Simulation summary

HSE06-D3//r²SCAN+rVV10 predicts that SiCl4 adsorbed on bare β-Si3N4(10-10) (coverage 0.76 per nm², intact) (remark: not checked against measurements; at best metastable, as a reacted form is lower in r2SCAN+rVV10) has an adsorption energy, defined as E(adsorbate/surface) − E(surface) − E(free adsorbate) of -1.00 eV.
rev-vdW-DF2 predicts that an ordered monolayer of the alkyne C20H38 (R-C≡CH → RCC* + ½ H2, R = octadecyl) on bare Cu(100) (4.51 molecules per nm², 2 per cell) has a number of tail bonds in the gauche conformation of 0 per cell, a number of adsorbate–surface bonds averaged over the molecules of 6 per molecule and an average C–Cu bond length (molecule–surface) of 2.16 angstrom.
r²SCAN ΔSCF on HSE06 geometries predicts that an Al atom (bonded to 2 O at 1.80 to 1.87 Å and 2 N at 1.88 to 1.90 Å; 1.9 Å from the defect's centre; 0.8 Å into the Al0.25Ga0.75N from the interface at the Ga face (0001) of Al0.25Ga0.75N) at an N vacancy (charge +1; 1.5 Å into the Al0.25Ga0.75N from the interface at the Ga face (0001) of Al0.25Ga0.75N) in a stack of Al2O3 film on the Al0.25Ga0.75N(0001) substrate (remark: atoms' shifts narrowly missed their lab check; one small model of the interface; the glass has partly ordered; includes a wider rearrangement of the stack; atoms move off their sites; the frozen core made Al's shifts 12% off in test molecules) has an Al 2p binding energy shift with respect to the same atom without the defect of 0.60 eV.
r²SCAN-D4//ωB97X-D3(BJ) gives the gas-phase dissociative ionization e⁻ + SbCl5 → SbCl4⁺ + Cl + 2 e⁻ (remark: not checked against measurements) a minimum energy thermochemically required for the reaction at 0 K of 10.68 eV.
transition-state theory on ωB97M-V//r²SCAN+rVV10 predicts that the reaction Si-H* + SiH3Cl → Si-Cl* + SiH4 on Si(110) covered by a monolayer of hydrogen (one atom bound to each uppermost Si) (10 Pa gas pressure, 1.25 nm² cell) (remark: not checked against measurements) has a −kB d ln k_des/d(1/T) of the gaseous product at 250 °C of 0.04 eV and a log10[k_des(product) (s⁻¹)] at 250 °C of 12.3.
DFT-r2SCAN predicts that zinc blende Al0.83Sc0.17N doped with 16.7% Gd on the cation sites (fully relaxed Al32Sc8Gd8N48 supercell, one special quasi-random structure) (remark: not checked against measurements) has an a-axis length of 4.611 angstrom.
transition-state theory on HSE06-D3(BJ)//r²SCAN+rVV10 gives the reaction O-SnBr3* + H2O → O-SnBr2(OH)* + HBr (co-reactant's ligand exchange; following O-H* + SnBr4 → O-SnBr3* + HBr; the grafted Sn is bonded to two O of the surface) on amorphous InGaZnO4 with 6.9×10¹⁴ OH/cm² (periodic surface cell, 1.16 nm²) (remark: r2SCAN+rVV10 missed its lab check on barriers; a lower path may exist; one patch of a glass that a learned potential made; the barrier may be largely the molecule's release from another site; the products lie above the transition state; the saddle may be that of another motion) a common logarithm of the barrier-crossing frequency per free site, in s⁻¹, from the gas at 1 Torr and 200 °C of -5.4, a common logarithm of the barrier-crossing frequency per free site, in s⁻¹, from the gas at 1 Torr and 300 °C of -3.9, a common logarithm of the barrier-crossing frequency per free site, in s⁻¹, from the gas at 1 Torr and 400 °C of -2.8, a base-10 logarithm of the rate constant (s⁻¹) at 100 °C, with the adsorbed state as the initial state of -8.3, a base-10 logarithm of the rate constant (s⁻¹) at 200 °C, with the adsorbed state as the initial state of -3.5 and a base-10 logarithm of the rate constant (s⁻¹) at 300 °C, with the adsorbed state as the initial state of -0.4.
DFT-PBEsol predicts that Sr-doped polar orthorhombic HfO2 (Pca2₁) with Sr on 3.12% of cation sites and charge-compensating vacancies on 1.56% of O sites ((001) film, 0% biaxial strain, Hf31SrO63 SQS cell, homogeneous polarization switching via Pbcm with O crossing the cation planes) (remark: the same calculation in r2SCAN+rVV10 missed its lab check; real films switch at far lower fields) has an Ec (intrinsic, max. path slope, forward) of 19.6 MV/cm and an intrinsic switching field from the maximum slope of the energy path, backward of 18.8 MV/cm.
HSE06 on r²SCAN+rVV10 geometries predicts that layered hexagonal (held flat) AlN with Sc on 16.7% of the cation sites (clamped to the wurtzite phase's (0001) plane at +1% biaxial strain, one quasi-random Al40Sc8N48 cell) (remark: this method missed its lab check) has a calculated band gap (counting any defect levels) of 3.2 eV.
DD-RSH-CAM predicts that an indium-on-lithium substitution (InLi) in ferroelectric LiTaO3 (R3c) has a (2+/0) charge transition level above the VBM of 5.92 eV and a (2+/0) charge transition level below the CBM of 0.70 eV.
rev-vdW-DF2 predicts that the reaction SiH3N(C(CH3)(NCH(CH3)2))(CH(CH3)2)* → iPr-amd* + SiH3* on Si-terminated CoSi2(111) (iPr-amd: N,N'-diisopropylacetamidinate) has a N–Si distance in the transition state, breaking bond of 2.63 angstrom, an absolute value of the transition-state imaginary frequency, frozen slab of 93 cm^-1, a q_Bader(ads) at the TS of -0.42 e and a zero-point energy correction to the forward activation energy of -0.07 eV.
r²SCAN+rVV10 predicts that tetragonal (P42/nmc) Hf0.5Zr0.5O2 co-doped with 12.5 at.% In and 12.5 at.% Ta (cation basis) (fully relaxed Hf12Zr12In4Ta4O64 supercell, one special quasi-random structure) (remark: the tetragonal cell is distorted, and is tetragonal only on average) has a mean BEC of In of 3.62 e, a mean BEC of Hf of 5.31 e, a mean BEC of Zr of 5.37 e, a mean BEC of Ta of 6.16 e and a mean BEC of O of -2.61 e.
r²SCAN+rVV10 predicts that La-substituted wurtzite AlN (16.7% cation-site substitution) ((0001) thin film under +1% biaxial strain, one quasirandom Al40La8N48 supercell) (remark: not checked against measurements) has a stiffened longitudinal acoustic velocity along c of 8.66 km/s.
ωB97M-V//ωB97X-D3(BJ) gives the gas-phase dissociation InMe2(OH) → InMe(OH) + CH3 (remark: not checked against measurements) a BDE(0 K) of 2.67 eV.
r²SCAN+rVV10 predicts that the reaction Ru(EtCp)2 → Ru(EtCp)* + EtCp* (Ru(EtCp)2 = bis(ethylcyclopentadienyl)ruthenium) at a full inhibitor layer of butanethiol (bound by BuSH → C4H9* + S* + ½ H2; 2.7 per nm²) on bare W(110) slab (simulation cell cross-section 1.48 nm²) (remark: not checked against measurements; a structure isn't fully relaxed; from a constrained structure, not a true saddle; the inhibitors move aside, over an unknown barrier) has a transition-state energy referenced to the reactants at infinite separation of 3.56 eV, an activation barrier from the adsorbed state of 4.48 eV and a transition-state destabilization by the inhibitor (positive if raised), inhibited minus uninhibited surface at their respective best sites of 6.97 eV.
DFT-r2SCAN gives Zn migration by the vacancy mechanism in ZrN (Fm-3m) (on N's site, paired with a vacancy of N) (remark: this method missed its lab check) a Q at fixed vacancy concentration of 2.96 eV.
RPA@PBEsol//r²SCAN+rVV10 gives AlMe2Cl adsorbed on a free monolayer of WSe2 (adsorbed without dissociation, 0.66/nm²) (remark: not checked against measurements; counts from the monomer, though the vapour can be largely dimers) an adsorption energy, defined as E(adsorbate/surface) − E(surface) − E(free adsorbate) of -0.45 eV.
DFT-PBEsol predicts that Hf0.5Zr0.5O2 with the monoclinic P21/c structure and dual cation substitution by In (12.5%) and Nb (12.5%) (fully relaxed Hf12Zr12In4Nb4O64 supercell, one special quasi-random structure) (remark: not checked against measurements) has a mean optical dielectric constant of 5.34.
ωB97M-V/SMD//B3LYP-D4 predicts that the solution reaction NH3 + Sn(OH)3(OSn(OH)3) → Sn(OH)3(NH2) + Sn(OH)4 (solvent: water) (1 molar in pure water, molecules treated as undissociated, explicit solvent omitted) (remark: checked against only a few measurements) has a free-energy change ΔG from reactants to products at 25 °C of 7.7 kJ mol⁻¹ and an electronic reaction energy ΔE of 29.3 kJ mol⁻¹.
B2GP-PLYP-D3(BJ)//ωB97X-D3(BJ) gives the gas-phase dissociative electron attachment e⁻ + Al(C5Me5) → Al + C5Me5⁻ (remark: not checked against measurements) a minimum energy thermochemically required for the reaction at 0 K of 2.53 eV.
HSE06-D3//r²SCAN+rVV10 gives InMe3 adsorbed on bare monoclinic ZrO2(-111) (adsorbed without dissociation, 0.75/nm²) (remark: not checked against measurements) an adsorption energy, defined as E(adsorbate/surface) − E(surface) − E(free adsorbate) of -1.62 eV.
HSE06 on r²SCAN+rVV10 geometries predicts that a free-standing (100) film of 3 cation layers cut from body-centred tetragonal (P42/mnm) ZnO (indices based on a 5.5 × 5.5 × 3.3 Å unit cell, bare surfaces) (remark: this method missed its lab check; the k-mesh can miss a band edge) has an E_vac − E_VBM(bulk) averaged over both surfaces of 6.80 eV.
r²SCAN+rVV10//rev-vdW-DF2 gives the reaction Rh(EtCp)* + O* → Rh(cyclo[C(CHCH3)CHCHCHCH])* + OH* on Rh(211) (remark: the same calculation in rev-vdW-DF2 missed its lab check; the slab's lower magnetic state isn't used) a barrier height from the separately adsorbed reactants of 1.23 eV.
ωB97M-V//ωB97X-D3(BJ) predicts that the gas-phase dissociative electron attachment e⁻ + ZnMe(OSiH3) → Zn(OSiH3)⁻ + CH3 (remark: not checked against measurements) has a minimum energy thermochemically required for the reaction at 0 K of 1.19 eV.
DFT-r2SCAN gives Cl at the coincidence interface of Ru(0001) with β-Si3N4(0001) (solute coverage 1 atom per 1.58 nm², 25:3 coincidence cell, 30° rotation, Si3N4 strained 2.6% and 2.6%) (remark: not checked against measurements; an idealized interface, with no sites tried inside the Si3N4) a free-surface segregation energy of a substitutional solute in ruthenium, segregated to the Ru fracture surface (negative if bound) of -6.34 eV.
r²SCAN+rVV10 gives the Zr(0001)/w-Al0.67Sc0.33N(0001)/Zr(0001) junction in short circuit (8 cation planes across the film, ordered cation sublattice with zigzag chains of the minority species, film's in-plane lattice imposed on hcp Zr, no domain walls) (remark: the same calculation in HSE06 missed its lab check; an interface reacted) a φBn at the interface where P points from the electrode into the film of 0.31 eV, a Schottky barrier for electrons ΦBn (P toward the contact) of 0.34 eV, a depth of the valence-band maximum below the electrode Fermi level (P away from the interface) of 2.92 eV and an EF − EV at the interface that the polarisation points towards of 2.90 eV.
r²SCAN with semicore states predicts that an In atom (bonded to 6 O at 2.11 to 2.28 Å) in amorphous In-Ga-Zn oxide (In:Ga:Zn = 10:1:1) (defect-free, quenched sample 3) (remark: such values missed their lab check, which had only other elements; a learned potential made the glass) has a C_Q(¹¹⁵In) of -73 MHz.
rev-vdW-DF2 predicts that HCN adsorbed on Si-terminated NiSi2(111) (remark: this method missed its lab check on binding energies) has a harmonic free energy of adsorption at 10 Pa and 200 °C of 0.40 eV, a harmonic free energy of adsorption at 10 Pa and 300 °C of 0.66 eV and a harmonic free energy of adsorption at 10 Pa and 400 °C of 0.91 eV.
transition-state theory on optB88-vdW//r²SCAN+rVV10 predicts that BCl3 adsorbed on amorphous Si2N2O functionalized with NH2 at 1.7/nm², OH at 3.4/nm² and NH at 3.4/nm² (10 Pa gas pressure, 1.18 nm² cell) (remark: not checked against measurements; includes a surface proton's move; one patch of a glass that a learned potential made; the slab has a lower form) has a lg θeq for molecular adsorption at 250 °C, with no reactions considered of -0.1.
r²SCAN-D4//ωB97X-D3(BJ) predicts that the gas-phase dissociative electron attachment e⁻ + GeH3(NMe2) → GeH3 + NMe2⁻ (remark: not checked against measurements) has a minimum energy thermochemically required for the reaction at 0 K of 2.32 eV.
CCSD(T)//ωB97X-D3(BJ) gives the abstraction IrH(CO)4(g) + H(g) → Ir(CO)4(g) + H2(g) (remark: the same calculation in ωB97M-V missed its lab check on activation energies; strong spin-orbit coupling is left out; its basis overbinds saddles with such heavy atoms, so the barrier is probably too low) an enthalpic barrier at 298 K from infinitely separated reactants along the doublet reaction path of 0.6 kJ mol⁻¹.
DFT-r2SCAN gives Si substituting for Ni at the coincidence interface of NiAl(110) with Si-terminated 3C-SiC(111) (solute coverage 1 atom per 1.16 nm², 10:14 coincidence cell, 10.9° rotation, SiC strained 1.4% and -0.6%) (remark: this method missed its lab check; an idealized interface, with no sites tried inside the SiC; includes a transfer of charge that parted faces wouldn't have) a Rice-Wang strengthening energy per solute atom (positive = strengthening, negative = embrittling), solute remaining on the SiC surface of -0.71 eV and a W_sep(segregated) − W_sep(clean) per unit area, solute on the SiC fracture surface of -0.10 J/m2.